{"formula": "bond scission of adsorbed MoOF3 that gives MoOF2* and F* on molybdenum (111)", "xc": "harmonic transition-state theory on RPBE//rev-vdW-DF2", "remark": "no saddle was found on the path", "log10 of the reverse reaction rate per site in s⁻¹ at unit coverages and 300 °C": 6.1}
{"formula": "amorphous SiO2 with 4.1 OH/nm²", "case": "reaction O-[C3H9Si]* + HfCp(NMe2)3 → O-Hf(C5H5)(NMe2)2* + [C3H9Si]NMe2 (HfCp(NMe2)3 = (cyclopentadienyl)tris(dimethylamido)hafnium) at a full inhibitor layer of (dimethylamino)trimethylsilane (bound by SiMe3(NMe2) + H* → SiC3H9* + C2H7N; 2.8 per nm²), 1.45 nm² surface unit cell, gas-phase pressure of 10 Pa", "xc": "transition-state theory on HSE06-D3(BJ)//r2SCAN+rVV10", "remark": "not checked against measurements; an unconfirmed saddle; one patch of a glass that a learned potential made; the slab has a lower form; with estimated vibrations", "log10 of net reaction events per site per second at 150 °C, disregarding competing reactions": -32.5, "log10 of net reaction events per site per second at 250 °C, disregarding competing reactions": -27.2, "log10 of net reaction events per site per second at 350 °C, disregarding competing reactions": -23.6}
{"formula": "gas-phase dissociative electron attachment e⁻ + AlMe2Cl → AlMeCl + CH3⁻", "xc": "ωB97M-V//ωB97X-D3(BJ)", "remark": "not checked against measurements", "thermochemical onset at 0 K [eV]": 3.58}
{"formula": "Y-doped polar orthorhombic Hf0.5Zr0.5O2 (Pca2₁) with Y on 6.25% of cation sites and charge-compensating vacancies on 1.56% of O sites", "case": "(111)-oriented film at +3% epitaxial strain, biaxial, one Hf15Zr15Y2O63 special quasirandom structure, uniform switching through the t-phase", "xc": "r2SCAN+rVV10", "remark": "not checked against measurements; the tetragonal structure is distorted", "energy barrier for polarization reversal [meV per formula unit]": 14.2, "total energy change on polarization reversal with the dopant configuration frozen [meV per formula unit]": 7.7, "spontaneous polarization Ps (half the switched charge along c) [μC/cm²]": 37.8, "spontaneous polarization Ps perpendicular to the film plane [μC/cm²]": 21.2}